First-principles data

IrRhPt10 (C2/m, monoclinic) by HISS -> DOS within ~0.4 eV of E_F 0.966 states/eV per atom
HfTi3P2 (I4mm) by r2SCAN -> formation energy -1.17 eV/atom
PdIn2SnBi (P3m1, trigonal) by r2SCAN -> mean atomic volume 26.1 Å³/atom
LaZrPd2Ge2 (P-3m1, trigonal) by PBEsol -> formation energy -0.93 eV/atom
AgCu2Ga (P-6m2, hexagonal) by r2SCAN -> mean atomic volume 14.0 Å³/atom
Pd2InGa (P4/mmm) by SevenNet-l3i5 (machine-learned potential) -> compression modulus 121 GPa
FrK3I4 (Cmmm, orthorhombic) by PBEsol -> formation energy -1.61 eV/atom
AgCu2PS4 (Pmn21) by r2SCAN -> static relative permittivity 9.6